Simulation summary

compound & case & theory & remark & molecular adsorption energy (negative if bound) [eV] \\
\hline
bare Ru(0001) slab & triethylaluminium adsorbed on a full inhibitor layer of (dimethylamino)trimethylsilane (bound by SiMe3(NMe2) → SiC5H14N* + ½ H2; 1.9 per nm²), slab cell with a surface area of 1.57 nm² & optB88-vdW//r2SCAN+rVV10 & not checked against measurements; the inhibitors move aside, over an unknown barrier & -0.98 \\